First-principles data

Calculations on a Ga atom (bonded to 4 O at 1.84 to 1.90 Å) (the higher in coupling of 2 such) in InGaZnO4 in the amorphous phase (undefected host, quenched structure no. 3) with r²SCAN (remark: such values missed their lab check; a learned potential made the glass) yield a quadrupole coupling C_Q of ⁷¹Ga of 14.7 MHz and a field-gradient asymmetry η of 0.18.
With r2SCAN+rVV10, we obtain for a Zr atom (in C7H11NZr; bonded to N and 5 C, and to 2 O of the surface) of the adsorbed product of the step O-Zr(C5H5)(NMe2)2* + H → O-Zr(C5H5)(NMe2)* + HNMe2 (earlier: ZrCp(NMe2)3 binds at O-H and loses NMe2 as HNMe2) on α-cristobalite SiO2(101) with 4.9 single silanols per nm² (coverage 0.61 per nm²) (remark: the product may have lower forms) a bond length Zr-N of 2.17 Å, a shortest bond length Zr-C of 2.40 Å, a longest bond length Zr-C of 2.56 Å, a shortest bond length Zr-O (to the surface) of 2.01 Å, a longest bond length Zr-O (to the surface) of 2.41 Å and a height above the adsorbate-free surface's top heavy atom of 1.2 Å.